First-principles data

Calculations on an O atom (neighbours Ga at 1.85 Å (which has 4 O), In at 2.08 Å (5 O), In at 2.19 Å (6 O); 2.56 Å from the defect) at interstitial H (charge -1; as H on metal; nearest metals Ga at 1.5 Å, Ga at 2.8 Å, Ga at 3.0 Å, Ga at 3.3 Å and In at 3.4 Å) in amorphous indium gallium oxide with an atomic In:Ga ratio of 1:2 with DFT (r2SCAN) (remark: such values missed their lab check; a learned potential made the glass; usually not the lowest form at this charge) yield a quadrupole coupling C_Q of ¹⁷O of 5.41 MHz and a field-gradient asymmetry η of 0.65.
Calculations on an O atom (bonded to 4 In; 2.93 Å from the defect) at an O vacancy with one H 3.8 Å away (charge -1; as H on metal; the missing O was bonded to 3 In; the metals nearest to the vacant site are In at 1.8 Å, In at 1.9 Å, In at 2.2 Å, In at 3.5 Å and In at 3.5 Å) in a-In₂O₃ with DFT (r2SCAN) (remark: such values missed their lab check; a learned potential made the glass; it may ionize in a larger cell; metals trap two of the electrons, and in HSE06 such forms are almost never as stable as charge +1) yield a quadrupole coupling C_Q of ¹⁷O of -1.04 MHz and a field-gradient asymmetry η of 0.60.
Calculations on an O atom (bonded to 2 In and 1 Zn at 1.99 to 2.05 Å) in In-Ga-Zn oxide (amorphous, 2:3:1 metal atomic ratio) (defect-free quenched configuration #4) with r2SCAN with semicore states (remark: such values missed their lab check; a learned potential made the glass) yield a quadrupole coupling C_Q of ¹⁷O of 5.89 MHz.
With HSE06 on r2SCAN geometries, we obtain for an O atom (of a hydroxyl; neighbours In at 2.20 Å (which has 6 O), In at 2.22 Å (6 O), In at 2.37 Å (6 O); H at 1.020 Å; 1.02 Å from the defect) at interstitial H (charge -1; as a hydroxyl; nearest metals In at 2.5 Å, In at 2.5 Å, In at 2.7 Å, Zn at 2.8 Å and In at 2.9 Å) in amorphous In-Zn oxide (In:Zn = 1:1) (remark: such values missed their lab check; a learned potential made the glass; it may ionize in a larger cell; metals trap two of the electrons, and in HSE06 such forms are almost never as stable as charge +1) a quadrupole coupling C_Q of ¹⁷O of -4.62 MHz and a field-gradient asymmetry η of 0.26.
With LAK on r2SCAN geometries, we obtain for an O atom (bonded to 1 In and 2 Ga at 1.79 to 2.11 Å) in In-Ga-Zn oxide (amorphous, 1:4:1 metal atomic ratio) (defect-free quenched configuration #3) (remark: such values missed their lab check; a learned potential made the glass) a quadrupole coupling C_Q of ¹⁷O of 3.99 MHz.
Calculations on an O atom (bonded to 3 Ga and 1 Zn; 3.44 Å from the defect) at an O vacancy holding two H (charge 0; as two H on metals; the missing O was bonded to 3 Ga; nearest metals Ga at 1.8 Å, Ga at 2.1 Å, Ga at 2.2 Å, Ga at 3.1 Å and Zn at 3.4 Å) in amorphous gallium zinc oxide with an atomic Ga:Zn ratio of 5:1 with DFT (r2SCAN) (remark: such values missed their lab check; a learned potential made the glass) yield a quadrupole coupling C_Q of ¹⁷O of 1.71 MHz and a field-gradient asymmetry η of 0.83.
With LAK on r2SCAN geometries, we obtain for an O atom (bonded to 3 Ga at 1.85 to 1.93 Å) in In-Ga-Zn oxide (amorphous, 1:2:1 metal atomic ratio) (defect-free quenched configuration #5) (remark: such values missed their lab check; a learned potential made the glass) a quadrupole coupling C_Q of ¹⁷O of 4.24 MHz.
With LAK on r2SCAN geometries, we obtain for an O atom (neighbours Zn at 1.96 Å (which has 4 O), Zn at 2.01 Å (5 O), Zn at 2.06 Å (5 O), In at 2.11 Å (4 O); 2.49 Å from the defect) at interstitial H (charge -1; as H on metal; nearest metals Zn at 1.7 Å, In at 1.9 Å, Zn at 2.7 Å, Zn at 2.8 Å and Zn at 3.0 Å) in amorphous indium zinc oxide with an atomic In:Zn ratio of 1:5 (remark: such values missed their lab check; a learned potential made the glass; usually not the lowest form at this charge; includes a lasting rearrangement of the glass) a quadrupole coupling C_Q of ¹⁷O of 3.49 MHz and a field-gradient asymmetry η of 0.69.
Calculations on an O atom (neighbours Zn at 1.88 Å (which has 4 O), Zn at 1.93 Å (4 O), Zn at 2.11 Å (4 O), In at 2.13 Å (3 O); 2.5 Å from the defect) at an O vacancy (charge 0; the missing O was bonded to 2 In and 2 Zn; nearest metals In at 1.9 Å, In at 1.9 Å, Zn at 2.2 Å, Zn at 2.3 Å and Ga at 3.4 Å) in a-InGaZnO₄ model prepared by cooling at 3 K/ps with LAK on r2SCAN geometries (remark: such values missed their lab check; a learned potential made the glass; the sign means little, as η is near 1) yield a quadrupole coupling C_Q of ¹⁷O of 3.37 MHz and a field-gradient asymmetry η of 0.89.
Calculations on an O atom (bonded to 1 In and 2 Ga; 2.30 Å from the defect) at interstitial H (charge -1; as a hydroxyl; nearest metals Zn at 2.4 Å, Zn at 2.5 Å, Ga at 2.9 Å, Ga at 3.2 Å and In at 3.3 Å) in In-Ga-Zn oxide (amorphous, 3:1:2 metal atomic ratio) with DFT (r2SCAN) (remark: such values missed their lab check; a learned potential made the glass; it may ionize in a larger cell; metals trap two of the electrons, and in HSE06 such forms are almost never as stable as charge +1; includes a lasting rearrangement of the glass) yield a quadrupole coupling C_Q of ¹⁷O of 4.48 MHz and a field-gradient asymmetry η of 0.66.
With LAK on r2SCAN geometries, we obtain for an O atom (bonded to 3 In at 2.06 to 2.12 Å) in In-Ga-Zn oxide (amorphous, 5:1:6 metal atomic ratio) (defect-free quenched configuration #7) (remark: such values missed their lab check; a learned potential made the glass) a quadrupole coupling C_Q of ¹⁷O of 4.54 MHz.
With HSE06 on r2SCAN geometries, we obtain for an O atom (bonded to 4 Zn; 3.42 Å from the defect) at an O vacancy (charge +2; the missing O was bonded to 2 In and 2 Zn; nearest metals In at 2.3 Å, In at 2.6 Å, Zn at 2.7 Å, Zn at 3.0 Å and Zn at 3.1 Å) in In-Ga-Zn oxide (amorphous, 2:1:3 metal atomic ratio) (remark: such values missed their lab check; a learned potential made the glass) a quadrupole coupling C_Q of ¹⁷O of -2.30 MHz.
Calculations on an O atom (bonded to 2 In, 1 Ga and 1 Zn at 1.88 to 2.22 Å) in In-Ga-Zn oxide (amorphous, 1:3:2 metal atomic ratio) (defect-free quenched configuration #8) with r2SCAN with semicore states (remark: such values missed their lab check; a learned potential made the glass; the sign means little, as η is near 1) yield a quadrupole coupling C_Q of ¹⁷O of 2.95 MHz.
With DFT (r2SCAN), we obtain for an O atom (bonded to 4 Zn; 3.75 Å from the defect) at an O vacancy holding one H (charge +1; as H on metal; the missing O was bonded to 1 In and 3 Zn; nearest metals Zn at 1.7 Å, In at 1.9 Å, Zn at 2.2 Å, Zn at 2.7 Å and In at 3.3 Å) in amorphous indium zinc oxide with an atomic In:Zn ratio of 1:2 (remark: such values missed their lab check; a learned potential made the glass) a quadrupole coupling C_Q of ¹⁷O of 1.91 MHz and a field-gradient asymmetry η of 0.43.
Calculations on an O atom (bonded to 2 Ga and 1 Zn; 3.72 Å from the defect) at interstitial H (charge +1; as a hydroxyl; nearest metals Ga at 2.4 Å, Ga at 2.5 Å, Zn at 2.5 Å, Ga at 2.6 Å and Ga at 3.4 Å) in amorphous gallium zinc oxide with an atomic Ga:Zn ratio of 2:1 with DFT (r2SCAN) (remark: such values missed their lab check; a learned potential made the glass; includes a lasting rearrangement of the glass) yield a quadrupole coupling C_Q of ¹⁷O of -5.21 MHz and a field-gradient asymmetry η of 0.87.
With HSE06 on r2SCAN geometries, we obtain for an O atom (bonded to 4 Zn; 3.48 Å from the defect) at an O vacancy holding one H (charge +1; as H on metal; the missing O was bonded to 2 Ga and 1 Zn; nearest metals Ga at 1.9 Å, Ga at 2.0 Å, Zn at 2.6 Å, Zn at 3.0 Å and Zn at 3.4 Å) in amorphous gallium zinc oxide with an atomic Ga:Zn ratio of 1:5 (remark: such values missed their lab check; a learned potential made the glass) a quadrupole coupling C_Q of ¹⁷O of -1.65 MHz.
Calculations on an O atom (bonded to 1 In, 1 Ga and 2 Zn; 2.39 Å from the defect) at an O vacancy with one H 2.4 Å away (charge -1; as H on metal; the missing O was bonded to 2 In, 1 Ga and 1 Zn; the metals nearest to the vacant site are In at 1.7 Å, Ga at 1.9 Å, Zn at 2.3 Å, In at 2.6 Å and Zn at 3.4 Å) in In-Ga-Zn oxide (amorphous, 1:3:6 metal atomic ratio) with DFT (r2SCAN) (remark: such values missed their lab check; a learned potential made the glass; it may ionize in a larger cell; metals trap two of the electrons, and in HSE06 such forms are almost never as stable as charge +1; the sign means little, as η is near 1) yield a quadrupole coupling C_Q of ¹⁷O of 1.17 MHz and a field-gradient asymmetry η of 0.97.
With HSE06 on r2SCAN geometries, we obtain for an O atom (bonded to 1 In, 1 Ga and 1 Zn; 2.73 Å from the defect) at interstitial H (charge -1; as a hydroxyl; nearest metals Ga at 2.3 Å, Zn at 2.4 Å, In at 2.7 Å, Zn at 2.8 Å and In at 2.9 Å) in In-Ga-Zn oxide (amorphous, 5:1:3 metal atomic ratio) (remark: such values missed their lab check; a learned potential made the glass; it may ionize in a larger cell; metals trap two of the electrons, and in HSE06 such forms are almost never as stable as charge +1; includes a lasting rearrangement of the glass) a quadrupole coupling C_Q of ¹⁷O of 5.67 MHz.
With HSE06 on r2SCAN geometries, we obtain for an O atom (neighbours Zn at 1.95 Å (which has 5 O), In at 2.17 Å (5 O), In at 2.20 Å (5 O), In at 2.29 Å (7 O); 2.58 Å from the defect) at interstitial H (charge -1; as H on metal; nearest metals Zn at 1.7 Å, In at 1.9 Å, In at 3.1 Å, Zn at 3.2 Å and In at 3.2 Å) in In-Ga-Zn oxide (amorphous, 4:1:1 metal atomic ratio) (remark: such values missed their lab check; a learned potential made the glass; usually not the lowest form at this charge) a quadrupole coupling C_Q of ¹⁷O of 1.85 MHz and a field-gradient asymmetry η of 0.70.
With DFT (r2SCAN), we obtain for an O atom (bonded to 4 In; 3.57 Å from the defect) at an O vacancy (charge 0; the missing O was bonded to 4 In; nearest metals In at 1.9 Å, In at 2.3 Å, In at 2.6 Å, In at 2.6 Å and In at 2.8 Å) in In-Ga-Zn oxide (amorphous, 3:1:1 metal atomic ratio) (remark: such values missed their lab check; a learned potential made the glass; it may ionize in a larger cell) a quadrupole coupling C_Q of ¹⁷O of -1.60 MHz and a field-gradient asymmetry η of 0.55.
With HSE06 on r2SCAN geometries, we obtain for an O atom (bonded to 3 Ga; 2.54 Å from the defect) at an O vacancy (charge 0; the missing O was bonded to 4 Ga; nearest metals Ga at 2.0 Å, Ga at 2.1 Å, Ga at 2.3 Å, Ga at 2.3 Å and Ga at 3.1 Å) in a-Ga₂O₃ (remark: such values missed their lab check; a learned potential made the glass) a quadrupole coupling C_Q of ¹⁷O of 4.18 MHz.
With HSE06 on r2SCAN geometries, we obtain for an O atom (bonded to 2 In and 1 Ga; 3.09 Å from the defect) at an O vacancy holding one H (charge -1; as H on metal; the missing O was bonded to 3 In and 1 Ga; nearest metals In at 1.8 Å, Ga at 1.9 Å, In at 2.4 Å, In at 2.8 Å and In at 3.4 Å) in amorphous In-Ga-Zn oxide (In:Ga:Zn = 10:1:1) (remark: such values missed their lab check; a learned potential made the glass; it may ionize in a larger cell; metals trap two of the electrons, and in HSE06 such forms are almost never as stable as charge +1) a quadrupole coupling C_Q of ¹⁷O of 3.79 MHz.
With LAK on r2SCAN geometries, we obtain for an O atom (of a hydroxyl; neighbours Zn at 2.03 Å (which has 4 O), In at 2.17 Å (6 O), In at 2.40 Å (6 O); H at 1.000 Å; 1.0 Å from the defect) at two interstitial H from a split H2 (charge 0; as one H on metal and a hydroxyl; the metals nearest to either H are Zn at 1.6 Å, Zn at 2.4 Å, In at 2.5 Å, Zn at 2.6 Å and In at 2.7 Å) in amorphous In-Zn oxide (In:Zn = 2:1) (remark: such values missed their lab check; a learned potential made the glass) a quadrupole coupling C_Q of ¹⁷O of -4.42 MHz and a field-gradient asymmetry η of 0.64.
With DFT (r2SCAN), we obtain for an O atom (bonded to 2 In, 1 Ga and 1 Zn; 3.54 Å from the defect) at interstitial H (charge +1; as a hydroxyl; nearest metals In at 2.6 Å, In at 2.7 Å, In at 2.8 Å, In at 2.9 Å and Ga at 3.1 Å) in amorphous In-Ga-Zn oxide (In:Ga:Zn = 4:2:3) (remark: such values missed their lab check; a learned potential made the glass) a quadrupole coupling C_Q of ¹⁷O of -3.24 MHz and a field-gradient asymmetry η of 0.51.